Calculated properties

According to r²SCAN+rVV10, the reaction Al(py)* + pyridine(g) → Al(py)2* (py = pyridine) at a top Al atom (originally bonded to 3 F and 3 O) on fluorinated (0001)-oriented alpha-phase Al<sub>2</sub>O<sub>3</sub>, fluorine areal density 10.2×10¹⁴ cm⁻² (on a reconstructed surface, cell area 1.37 nm²) (remark: not checked against measurements; a state may be metastable; the starting site has a lower form; the surface has many rebuilt forms, and lower ones may exist) has a reaction energy of the ligand's uptake of -0.84 eV.
According to HSE06-D3(BJ)//r²SCAN+rVV10, the reaction AlBr* + F* + SiBr4(g) → AlBr2* + SiFBr3(g) at the added Al atom (originally bonded to 5 F) on α-AlF<sub>3</sub>(01-12) carrying one AlF<sub>3</sub> adspecies (1.92 nm² surface cell) (remark: not checked against measurements; a state may be metastable) has a reaction energy of the ligand's uptake of -0.07 eV.
According to ωB97M-V//r²SCAN+rVV10, the reaction Hf(CH3COO)2* + F* + CH3COOH(g) → Hf(CH3COO)3* + HF(g) at a top Hf atom (originally bonded to already come out onto the surface, 6.3 Å from its site, and has 6 F) on fluorine-terminated m-HfO<sub>2</sub>(-111) with a F surface density of 18.3 nm⁻² (on a reconstructed surface, cell area 1.31 nm²) (remark: not checked against measurements; crowded by its periodic images; includes a rearrangement of the surface; the surface has many rebuilt forms, and lower ones may exist; the surface is metastable, as it has a lower form) has a reaction energy of the ligand's uptake of -0.73 eV.